We ran rev-vdW-DF2//r²SCAN+rVV10 on HfCl4 adsorbed on a full inhibitor layer of N,N-dimethylaniline (bound by PhNMe2 → C8H10N* + ½ H2; 1.9 per nm²) on bare Ru(0001) surface (1.57 nm² of surface per supercell) (remark: not checked against measurements) and found that its energy change on adsorption of the intact molecule (negative if bound) is -0.51 eV.
We ran transition-state theory on optB88-vdW//r²SCAN+rVV10 on the reaction N-H* + HfCl4 → N-HfCl3* + HCl at a full inhibitor layer of acetic acid (bound by AcOH + NH2* → C2H3O2* + NH3; 4.3 per nm²) on a-Si₃N₄ slab terminated by NH₂ (4.3 nm⁻²) and NH (4.3 nm⁻²) (A = 1.16 nm², P = 10 Pa) (remark: not checked against measurements; its edge-sharing tetrahedra may be unusually reactive; one patch of a glass that a learned potential made; the slab has a lower form; with estimated vibrations) and found that its Arrhenius activation energy of the reaction from the adsorbed state at 250 °C is 2.09 eV, its log10 of the rate constant from the adsorbed state in s⁻¹ at 250 °C is -7.0, its log10 of the reverse rate constant in s⁻¹ at 250 °C is 13.0 and its log10 of the reaction probability at 250 °C is -7.9.
When a free-standing (001) film of 6 cation layers cut from monoclinic (P21/c) HfO2 (at -3% biaxial strain, bare) is calculated with r²SCAN+rVV10 (remark: not checked against measurements), the CN_eff (cation layer 1 from the surface, two-face average) is 4.8, the CN_eff (cation layer 2 from the surface, two-face average) is 6.2 and the CN_eff (cation layer 3 from the surface, two-face average) is 6.4.
We ran r²SCAN+rVV10 with PBEsol's Born charges and ε∞ on Be-doped anatase TiO₂ with 1 Be substituting for Ti and 1 oxygen vacancy per 8 formula units (space group P1, lowest-energy configuration sampled, fully relaxed at zero pressure, a ≤ b in the parent anatase frame, single domain, strain held fixed, 0 K) (remark: this method missed its lab check) and found that its mean static dielectric constant ε_0 is 25.7, its static dielectric tensor component ε_aa is 29.2, its b-axis static k value is 28.6 and its static k value in the c direction is 19.4.